Simulation summary

Within HSE06, arsenic at a substitutional site neighboring an interstitial chlorine atom in diamond cubic Si (most favourable atomic arrangement for each defect charge) is found to have an algebraically smallest eigenvalue of P_ij, the elastic dipole tensor, in the 0 charge state (positive if the crystal expands) of 3.9 eV, a middle principal value of the elastic dipole tensor P_ij at q = 0 (positive = expands the crystal) of 5.6 eV and a highest principal component of the elastic dipole tensor, P_max (charge state 0, positive for expansion of the host) of 29.0 eV.
P on N's site next to a vacancy of N in wurtzite GaN (P63mc) (in its lowest form at each charge) was studied in HSE06 (remark: not checked against measurements), where its lowest diagonal component of the elastic dipole tensor in its principal axes, for charge state +1 and a Fermi level at the valence band edge (positive if it swells the crystal) equals 12.9 eV, its middle eigenvalue of the elastic dipole tensor, charge state +1, E_F at the valence band maximum (positive for lattice expansion) equals 18.1 eV and its P_max(q = +1, E_F = E_VBM), largest eigenvalue of the elastic dipole tensor (positive = expansion) equals 19.0 eV.
An interstitial zirconium atom in 4H-SiC (ground-state configuration along the migration path) was studied in HSE06 (remark: the supercell may bias an open shell's anisotropy; not checked against measurements), where its algebraically smallest eigenvalue of P_ij, the elastic dipole tensor, in the 0 charge state (positive if the crystal expands) equals 25.9 eV, its middle principal value of the elastic dipole tensor P_ij at q = 0 (positive = expands the crystal) equals 29.1 eV and its highest principal component of the elastic dipole tensor, P_max (charge state 0, positive for expansion of the host) equals 42.3 eV.
Within r²SCAN, F on O's site next to a vacancy of O in monoclinic ZrO2 (P21/c) (in its lowest form at each charge) (remark: not checked against measurements) is found to have a lowest diagonal component of the elastic dipole tensor in its principal axes, for charge state +1 and a Fermi level at the valence band edge (positive if it swells the crystal) of -4.3 eV, a middle eigenvalue of the elastic dipole tensor, charge state +1, E_F at the valence band maximum (positive for lattice expansion) of 0.2 eV and a P_max(q = +1, E_F = E_VBM), largest eigenvalue of the elastic dipole tensor (positive = expansion) of 2.5 eV.
Within DD-r²SCAN, a boron dopant on an aluminum site neighboring a carbon dopant on a nitrogen site in wurtzite AlN (P6₃mc) (most favourable atomic arrangement for each defect charge) (remark: not checked against measurements) is found to have a lowest diagonal component of the elastic dipole tensor in its principal axes, for charge state +2 and a Fermi level at the valence band edge (positive if it swells the crystal) of -15.3 eV, a middle eigenvalue of the elastic dipole tensor, charge state +2, E_F at the valence band maximum (positive for lattice expansion) of -10.4 eV and a P_max(q = +2, E_F = E_VBM), largest eigenvalue of the elastic dipole tensor (positive = expansion) of 19.9 eV.
An interstitial hydrogen atom in hafnon (HfSiO₄) (ground-state configuration along the migration path) was studied in r²SCAN (remark: not checked against measurements), where its lowest diagonal component of the elastic dipole tensor in its principal axes, for charge state -1 and a Fermi level at the valence band edge (positive if it swells the crystal) equals -2.7 eV, its middle eigenvalue of the elastic dipole tensor, charge state -1, E_F at the valence band maximum (positive for lattice expansion) equals 4.4 eV and its P_max(q = -1, E_F = E_VBM), largest eigenvalue of the elastic dipole tensor (positive = expansion) equals 13.6 eV.
Within r²SCAN, a molybdenum dopant on a cobalt site neighboring a cobalt vacancy in fluorite-type CoSi₂ (Fm3̄m) (ground-state configuration along the migration path) (remark: not checked against measurements) is found to have a lowest principal elastic dipole moment (positive sign: defect expands the lattice) of 4.3 eV, an intermediate eigenvalue of the elastic dipole tensor (positive for lattice expansion) of 9.1 eV and a maximum eigenvalue of the elastic dipole tensor P_ij (positive = expansive) of 9.6 eV.
Within DD-r²SCAN, a nitrogen dopant on an oxygen site neighboring an oxygen vacancy in ZrHfO₄ (Pc) (alloy with ordered site occupancies, energetically preferred defect structure taken separately for each charge) (remark: not checked against measurements) is found to have a lowest diagonal component of the elastic dipole tensor in its principal axes, for charge state -1 and a Fermi level at the valence band edge (positive if it swells the crystal) of -1.3 eV, a middle eigenvalue of the elastic dipole tensor, charge state -1, E_F at the valence band maximum (positive for lattice expansion) of 0.4 eV and a P_max(q = -1, E_F = E_VBM), largest eigenvalue of the elastic dipole tensor (positive = expansion) of 4.9 eV.
A silicon dopant on an indium site neighboring a gallium vacancy in CuAu-I ordered GaInAs₂ (alloy with ordered site occupancies, energetically preferred defect structure taken separately for each charge) was studied in DD-r²SCAN (remark: not checked against measurements), where its lowest diagonal component of the elastic dipole tensor in its principal axes, for charge state -2 and a Fermi level at the valence band edge (positive if it swells the crystal) equals -13.4 eV, its middle eigenvalue of the elastic dipole tensor, charge state -2, E_F at the valence band maximum (positive for lattice expansion) equals -12.1 eV and its P_max(q = -2, E_F = E_VBM), largest eigenvalue of the elastic dipole tensor (positive = expansion) equals -9.4 eV.
Within r²SCAN, a silver dopant on an aluminum site in alpha-Al₂O₃ (most favourable atomic arrangement for each defect charge) (remark: the supercell may bias an open shell's anisotropy; not checked against measurements) is found to have a lowest diagonal component of the elastic dipole tensor in its principal axes, for charge state -1 and a Fermi level at the valence band edge (positive if it swells the crystal) of 10.7 eV, a middle eigenvalue of the elastic dipole tensor, charge state -1, E_F at the valence band maximum (positive for lattice expansion) of 21.3 eV and a P_max(q = -1, E_F = E_VBM), largest eigenvalue of the elastic dipole tensor (positive = expansion) of 25.5 eV.
An aluminum dopant on a gallium site neighboring an oxygen interstitial in ZnGaInO₄ (P2/m) (ordered cations, ground-state configuration in each charge state) was studied in DD-r²SCAN (remark: not checked against measurements), where its algebraically smallest eigenvalue of P_ij, the elastic dipole tensor, in the 0 charge state (positive if the crystal expands) equals 3.5 eV, its middle principal value of the elastic dipole tensor P_ij at q = 0 (positive = expands the crystal) equals 3.7 eV and its highest principal component of the elastic dipole tensor, P_max (charge state 0, positive for expansion of the host) equals 14.3 eV.
A fluorine dopant on an oxygen site neighboring a nitrogen dopant on an oxygen site in β-Ga₂O₃ (most favourable atomic arrangement for each defect charge) was studied in DD-r²SCAN (remark: the supercell may bias an open shell's anisotropy; not checked against measurements), where its lowest diagonal component of the elastic dipole tensor in its principal axes, for charge state +1 and a Fermi level at the valence band edge (positive if it swells the crystal) equals 2.9 eV, its middle eigenvalue of the elastic dipole tensor, charge state +1, E_F at the valence band maximum (positive for lattice expansion) equals 3.7 eV and its P_max(q = +1, E_F = E_VBM), largest eigenvalue of the elastic dipole tensor (positive = expansion) equals 6.8 eV.
Within r²SCAN, Cu on Si's site in Si2N2O (Cmc21) (in its lowest form at each charge) (remark: the supercell may bias an open shell's anisotropy; not checked against measurements) is found to have a lowest diagonal component of the elastic dipole tensor in its principal axes, for charge state -1 and a Fermi level at the valence band edge (positive if it swells the crystal) of 3.9 eV, a middle eigenvalue of the elastic dipole tensor, charge state -1, E_F at the valence band maximum (positive for lattice expansion) of 6.6 eV and a P_max(q = -1, E_F = E_VBM), largest eigenvalue of the elastic dipole tensor (positive = expansion) of 12.5 eV.
Within HSE06, an interstitial zirconium atom in low quartz (SiO₂) (ground-state configuration along the migration path) (remark: the supercell may bias an open shell's anisotropy; not checked against measurements) is found to have a lowest diagonal component of the elastic dipole tensor in its principal axes, for charge state +2 and a Fermi level at the valence band edge (positive if it swells the crystal) of -0.7 eV, a middle eigenvalue of the elastic dipole tensor, charge state +2, E_F at the valence band maximum (positive for lattice expansion) of -0.5 eV and a P_max(q = +2, E_F = E_VBM), largest eigenvalue of the elastic dipole tensor (positive = expansion) of 5.7 eV.
Within r²SCAN, a zinc vacancy neighboring an interstitial hydrogen atom in wurtzite ZnO (P6₃mc) (most favourable atomic arrangement for each defect charge) (remark: not checked against measurements) is found to have a lowest diagonal component of the elastic dipole tensor in its principal axes, for charge state -1 and a Fermi level at the valence band edge (positive if it swells the crystal) of -2.8 eV, a middle eigenvalue of the elastic dipole tensor, charge state -1, E_F at the valence band maximum (positive for lattice expansion) of -1.7 eV and a P_max(q = -1, E_F = E_VBM), largest eigenvalue of the elastic dipole tensor (positive = expansion) of -1.0 eV.
A magnesium dopant on an aluminum site in rhombohedral AlLaO₃ (R3̄c) (most favourable atomic arrangement for each defect charge) was studied in HSEsol (remark: rough, as the host's stress is far from linear; not checked against measurements), where its lowest diagonal component of the elastic dipole tensor in its principal axes, for charge state -1 and a Fermi level at the valence band edge (positive if it swells the crystal) equals 8.3 eV, its middle eigenvalue of the elastic dipole tensor, charge state -1, E_F at the valence band maximum (positive for lattice expansion) equals 9.4 eV and its P_max(q = -1, E_F = E_VBM), largest eigenvalue of the elastic dipole tensor (positive = expansion) equals 9.4 eV.
Within RPBE, Y on Al's site in L12 Al3Sc (Pm-3m) (remark: not checked against measurements) is found to have a lowest principal elastic dipole moment (positive sign: defect expands the lattice) of 10.5 eV, an intermediate eigenvalue of the elastic dipole tensor (positive for lattice expansion) of 11.3 eV and a maximum eigenvalue of the elastic dipole tensor P_ij (positive = expansive) of 11.3 eV.
A chromium dopant on a silicon site in zinc-blende SiGe (F4̄3m) (alloy with ordered site occupancies, energetically preferred defect structure taken separately for each charge) was studied in r²SCAN (remark: not checked against measurements), where its lowest diagonal component of the elastic dipole tensor in its principal axes, for charge state -1 and a Fermi level at the valence band edge (positive if it swells the crystal) equals -0.7 eV, its middle eigenvalue of the elastic dipole tensor, charge state -1, E_F at the valence band maximum (positive for lattice expansion) equals 0.0 eV and its P_max(q = -1, E_F = E_VBM), largest eigenvalue of the elastic dipole tensor (positive = expansion) equals 7.9 eV.
Within HSE06, a carbon interstitial in diamond (C) (most favourable atomic arrangement for each defect charge) (remark: the spin is unsure) is found to have an algebraically smallest eigenvalue of P_ij, the elastic dipole tensor, in the 0 charge state (positive if the crystal expands) of 16.4 eV, a middle principal value of the elastic dipole tensor P_ij at q = 0 (positive = expands the crystal) of 16.4 eV and a highest principal component of the elastic dipole tensor, P_max (charge state 0, positive for expansion of the host) of 59.5 eV.
An oxygen divacancy in HfO₂ (Pca2₁) (most favourable atomic arrangement for each defect charge) was studied in HSE06 (remark: not checked against measurements), where its algebraically smallest eigenvalue of P_ij, the elastic dipole tensor, in the 0 charge state (positive if the crystal expands) equals -9.4 eV, its middle principal value of the elastic dipole tensor P_ij at q = 0 (positive = expands the crystal) equals -4.4 eV and its highest principal component of the elastic dipole tensor, P_max (charge state 0, positive for expansion of the host) equals -3.2 eV.
Within HSE06, a nitrogen dopant on an oxygen site neighboring an oxygen vacancy in rutile GeO₂ (most favourable atomic arrangement for each defect charge) (remark: not checked against measurements) is found to have a lowest diagonal component of the elastic dipole tensor in its principal axes, for charge state -1 and a Fermi level at the valence band edge (positive if it swells the crystal) of -1.5 eV, a middle eigenvalue of the elastic dipole tensor, charge state -1, E_F at the valence band maximum (positive for lattice expansion) of 6.2 eV and a P_max(q = -1, E_F = E_VBM), largest eigenvalue of the elastic dipole tensor (positive = expansion) of 10.7 eV.
The silicon–vacancy pair in hcp Ti (ground-state configuration along the migration path) was studied in RPBE (remark: a rival form or path lies close; the same calculation in PBEsol missed its lab check), where its lowest principal elastic dipole moment (positive sign: defect expands the lattice) equals -11.8 eV, its intermediate eigenvalue of the elastic dipole tensor (positive for lattice expansion) equals -9.5 eV and its maximum eigenvalue of the elastic dipole tensor P_ij (positive = expansive) equals -6.6 eV.
A zirconium vacancy neighboring an interstitial hydrogen atom in zircon-type ZrSiO₄ (most favourable atomic arrangement for each defect charge) was studied in DD-r²SCAN (remark: not checked against measurements), where its lowest diagonal component of the elastic dipole tensor in its principal axes, for charge state -3 and a Fermi level at the valence band edge (positive if it swells the crystal) equals 9.4 eV, its middle eigenvalue of the elastic dipole tensor, charge state -3, E_F at the valence band maximum (positive for lattice expansion) equals 11.4 eV and its P_max(q = -3, E_F = E_VBM), largest eigenvalue of the elastic dipole tensor (positive = expansion) equals 21.8 eV.
An interstitial phosphorus atom in beta-Si₃N₄ (ground-state configuration along the migration path) was studied in PBEsol (remark: a rival form or path lies close; not checked against measurements), where its lowest diagonal component of the elastic dipole tensor in its principal axes, for charge state +1 and a Fermi level at the valence band edge (positive if it swells the crystal) equals 2.1 eV, its middle eigenvalue of the elastic dipole tensor, charge state +1, E_F at the valence band maximum (positive for lattice expansion) equals 3.9 eV and its P_max(q = +1, E_F = E_VBM), largest eigenvalue of the elastic dipole tensor (positive = expansion) equals 13.1 eV.
Within HSE06, an interstitial hydrogen atom neighboring an interstitial hydrogen atom in hexagonal La₂O₃ (most favourable atomic arrangement for each defect charge) (remark: not checked against measurements) is found to have an algebraically smallest eigenvalue of P_ij, the elastic dipole tensor, in the 0 charge state (positive if the crystal expands) of 1.0 eV, a middle principal value of the elastic dipole tensor P_ij at q = 0 (positive = expands the crystal) of 2.9 eV and a highest principal component of the elastic dipole tensor, P_max (charge state 0, positive for expansion of the host) of 3.5 eV.
A fluorine dopant on an oxygen site neighboring a magnesium dopant on an indium site in bixbyite In₂O₃ (most favourable atomic arrangement for each defect charge) was studied in DD-r²SCAN (remark: the supercell may bias an open shell's anisotropy; not checked against measurements), where its lowest diagonal component of the elastic dipole tensor in its principal axes, for charge state +1 and a Fermi level at the valence band edge (positive if it swells the crystal) equals -2.5 eV, its middle eigenvalue of the elastic dipole tensor, charge state +1, E_F at the valence band maximum (positive for lattice expansion) equals -2.0 eV and its P_max(q = +1, E_F = E_VBM), largest eigenvalue of the elastic dipole tensor (positive = expansion) equals -0.6 eV.
The ruthenium–vacancy pair in Au (Fm3̄m) (ground-state configuration along the migration path) was studied in r²SCAN (remark: a rival form or path lies close; the same calculation in PBEsol missed its lab check), where its lowest principal elastic dipole moment (positive sign: defect expands the lattice) equals -10.1 eV, its intermediate eigenvalue of the elastic dipole tensor (positive for lattice expansion) equals -9.8 eV and its maximum eigenvalue of the elastic dipole tensor P_ij (positive = expansive) equals -9.8 eV.
Within HSE06, an arsenic vacancy neighboring an interstitial hydrogen atom in zinc-blende GaAs (most favourable atomic arrangement for each defect charge) is found to have an algebraically smallest eigenvalue of P_ij, the elastic dipole tensor, in the 0 charge state (positive if the crystal expands) of -13.0 eV, a middle principal value of the elastic dipole tensor P_ij at q = 0 (positive = expands the crystal) of -2.6 eV and a highest principal component of the elastic dipole tensor, P_max (charge state 0, positive for expansion of the host) of 3.4 eV.
Copper at a substitutional site in Ge-I (most favourable atomic arrangement for each defect charge) was studied in DD-r²SCAN (remark: the spin is unsure), where its lowest diagonal component of the elastic dipole tensor in its principal axes, for charge state -1 and a Fermi level at the valence band edge (positive if it swells the crystal) equals -9.2 eV, its middle eigenvalue of the elastic dipole tensor, charge state -1, E_F at the valence band maximum (positive for lattice expansion) equals 1.6 eV and its P_max(q = -1, E_F = E_VBM), largest eigenvalue of the elastic dipole tensor (positive = expansion) equals 1.6 eV.